Computed values

gaseous Co(O2CH)2, name: bis(formato)cobalt; binary-encounter-Bethe (BEB) theory on Hartree-Fock orbitals with an ωB97M-V threshold (remark: not checked against measurements; Hartree-Fock's electronic state may differ from DFT's); kiz (Maxwellian, Te = 2 eV) 7.9e-17 m³/s; kiz (Maxwellian, Te = 3 eV) 8.9e-16 m³/s; kiz (Maxwellian, Te = 5 eV) 7.8e-15 m³/s; kiz (Maxwellian, Te = 10 eV) 5.3e-14 m³/s
gaseous MoPhF5, name: pentafluoro(phenyl)molybdenum; binary-encounter-Bethe (BEB) theory on Hartree-Fock orbitals with an ωB97M-V threshold (remark: not checked against measurements; Hartree-Fock's electronic state may differ from DFT's); kiz (Maxwellian, Te = 2 eV) 2.6e-16 m³/s; kiz (Maxwellian, Te = 3 eV) 2.2e-15 m³/s; kiz (Maxwellian, Te = 5 eV) 1.6e-14 m³/s; kiz (Maxwellian, Te = 10 eV) 9.6e-14 m³/s
gaseous Ir(CO)4, name: tetracarbonyliridium; binary-encounter-Bethe (BEB) theory on Hartree-Fock orbitals with an ωB97M-V threshold (remark: not checked against measurements; Hartree-Fock's electronic state may differ from DFT's); kiz (Maxwellian, Te = 2 eV) 5.1e-16 m³/s; kiz (Maxwellian, Te = 3 eV) 3e-15 m³/s; kiz (Maxwellian, Te = 5 eV) 1.7e-14 m³/s; kiz (Maxwellian, Te = 10 eV) 8.7e-14 m³/s
gaseous AsI2, name: arsenic diiodide; binary-encounter-Bethe (BEB) theory on Hartree-Fock orbitals with an ωB97M-V threshold (remark: not checked against measurements); kiz (Maxwellian, Te = 2 eV) 8.8e-16 m³/s; kiz (Maxwellian, Te = 3 eV) 5.9e-15 m³/s; kiz (Maxwellian, Te = 5 eV) 3.2e-14 m³/s; kiz (Maxwellian, Te = 10 eV) 1.3e-13 m³/s
gaseous SnH2(NCMe), name: (acetonitrile)dihydridotin; binary-encounter-Bethe (BEB) theory on Hartree-Fock orbitals with an ωB97M-V threshold (remark: not checked against measurements); kiz (Maxwellian, Te = 2 eV) 1.3e-15 m³/s; kiz (Maxwellian, Te = 3 eV) 6.5e-15 m³/s; kiz (Maxwellian, Te = 5 eV) 2.8e-14 m³/s; kiz (Maxwellian, Te = 10 eV) 1.1e-13 m³/s
gaseous FeCl(CO)4, name: tetracarbonylchloroiron; binary-encounter-Bethe (BEB) theory on Hartree-Fock orbitals with an ωB97M-V threshold (remark: not checked against measurements; Hartree-Fock's electronic state may differ from DFT's); kiz (Maxwellian, Te = 2 eV) 2.6e-16 m³/s; kiz (Maxwellian, Te = 3 eV) 2e-15 m³/s; kiz (Maxwellian, Te = 5 eV) 1.4e-14 m³/s; kiz (Maxwellian, Te = 10 eV) 8.1e-14 m³/s
gaseous Te(iPr)Cl, name: chloro(isopropyl)tellurium; binary-encounter-Bethe (BEB) theory on Hartree-Fock orbitals with an ωB97M-V threshold (remark: not checked against measurements); kiz (Maxwellian, Te = 2 eV) 7.8e-16 m³/s; kiz (Maxwellian, Te = 3 eV) 4.9e-15 m³/s; kiz (Maxwellian, Te = 5 eV) 2.7e-14 m³/s; kiz (Maxwellian, Te = 10 eV) 1.2e-13 m³/s
gaseous SiMe2Cl, name: chlorodimethylsilicon; binary-encounter-Bethe (BEB) theory on Hartree-Fock orbitals with an ωB97M-V threshold (remark: not checked against measurements); kiz (Maxwellian, Te = 2 eV) 4.8e-16 m³/s; kiz (Maxwellian, Te = 3 eV) 3e-15 m³/s; kiz (Maxwellian, Te = 5 eV) 1.8e-14 m³/s; kiz (Maxwellian, Te = 10 eV) 8.8e-14 m³/s
gaseous CuCp(NCMe), name: (acetonitrile)(cyclopentadienyl)copper; binary-encounter-Bethe (BEB) theory on Hartree-Fock orbitals with an ωB97M-V threshold (remark: not checked against measurements; Hartree-Fock's electronic state may differ from DFT's); kiz (Maxwellian, Te = 2 eV) 1.8e-15 m³/s; kiz (Maxwellian, Te = 3 eV) 8.1e-15 m³/s; kiz (Maxwellian, Te = 5 eV) 3.5e-14 m³/s; kiz (Maxwellian, Te = 10 eV) 1.5e-13 m³/s
gaseous OsCl, name: osmium monochloride; binary-encounter-Bethe (BEB) theory on Hartree-Fock orbitals with an ωB97M-V threshold (remark: not checked against measurements; its ionization threshold is unsure; Hartree-Fock's electronic state may differ from DFT's); kiz (Maxwellian, Te = 2 eV) 3.9e-16 m³/s; kiz (Maxwellian, Te = 3 eV) 2.8e-15 m³/s; kiz (Maxwellian, Te = 5 eV) 1.6e-14 m³/s; kiz (Maxwellian, Te = 10 eV) 7.3e-14 m³/s
gaseous SiMe3(CH2Ph), name: (benzyl)trimethylsilane; binary-encounter-Bethe (BEB) theory on Hartree-Fock orbitals with an ωB97M-V threshold (remark: not checked against measurements); kiz (Maxwellian, Te = 2 eV) 8.2e-16 m³/s; kiz (Maxwellian, Te = 3 eV) 5.8e-15 m³/s; kiz (Maxwellian, Te = 5 eV) 3.6e-14 m³/s; kiz (Maxwellian, Te = 10 eV) 1.8e-13 m³/s
gaseous AlCl3, name: aluminium trichloride; binary-encounter-Bethe (BEB) theory on Hartree-Fock orbitals with an ωB97M-V threshold (remark: not checked against measurements); kiz (Maxwellian, Te = 2 eV) 1.3e-16 m³/s; kiz (Maxwellian, Te = 3 eV) 1.5e-15 m³/s; kiz (Maxwellian, Te = 5 eV) 1.3e-14 m³/s; kiz (Maxwellian, Te = 10 eV) 7.5e-14 m³/s